With PBE+D3(BJ), we obtain for hexagonal Ag4CuAl5 [P-6m2] a density of electronic states g(E) within roughly 0.4 eV on either side of the Fermi level of 0.263 states/eV per atom.
With r2SCAN, we obtain for the (110) surface of tetragonal Fe2CoNi [P4/mmm] (t_film = 4.1 Å) a largest atomic spin magnetic moment of 3.093 μ_B.
With PET-OMat-S (machine-learned potential), we obtain for SnGeSi [C2/m] a volume per atom of 26.4 A^3/atom.
With PBEsol, we obtain for As substituting for Sn (As_Sn) in Nb2CSn MAX phase [P63/mmc] (site fraction 1/8) a lattice parameter along the a axis of 3.235 Å, a unit-cell edge length c of 13.55 Å, a mean dopant-site bond length (CN = 12) of 3.043 Å and a change in cell volume per atom of -1.207 %.